## ordered Ge0.75Si0.25O2 [R-3], -0.8% uniaxial strain along [1-100]
PBE+D3 results
calculated smallest valence-to-conduction band gap at the same k-point: 1.480 eV

## BiCuO2 [P4mm]
PBE+D3(BJ) results
Debye temperature ΘD from the average sound velocity: 215.6 K

## BaZrO3 [I4/mcm], -0.5% uniaxial strain along [001]
PBEsol results
lowest zone-centre optic mode frequency (negative when imaginary): -31.63 1/cm

## ordered In0.5Al0.5N [Pna2_1]
mBJ results
calculated energy band gap: 2.6 eV
observed: In0.5Al0.5N (alloy, wurtzite, P63mc): optical gap 2.56 eV (film, sputtered on sapphire, degenerate n-type 10^20-10^21 cm-3, Burstein-Moss shifted)

## VFeO3 [R3c]
HSE06 results
magnetic moment per atom: 0.6 μB per atom
observed: VFeO3 (phase not stated): saturation moment per atom 0.03 μB (4.2 K, at 11 kG, weak net moment, vibrating coil magnetometer)

## Nb2MnSr6O12 [C2/m]
PBE+U results
maximum atom-resolved spin moment: 4.550 μ_B

## ordered Cd0.5Zn0.5O [P3m1]
r²SCAN results
compression modulus: 120 GPa

## TaGe [Fm-3m]
r²SCAN results
E_f: 0.1 eV per atom